First-principles data

Calculations on a Zn atom (neighbours O at 1.91, 1.94, 1.98 and 2.08 Å; nearest metal Ga at 2.88 Å) in a-InGaZnO (In:Ga:Zn = 3:1:2) (quenched structure 6, no defects) with HSE06 ΔSCF on r2SCAN geometries (remark: not checked against measurements; a learned potential made the glass) yield a core-level Zn 2p binding-energy shift (relative to its element's mean in the defect-free film) of -0.30 eV.